Calculated properties

PBEsol with spin-orbit coupling in second variation gives CrO(PO4) in Pnma (remark: hardly tested for such a crystal) an orbital moment of the most magnetic atom in PBEsol of -0.014 μB.